Calculated properties

1. Mg₇Li [#187]: revPBE density of states within about 0.4 eV of the Fermi level 0.371 states/eV per atom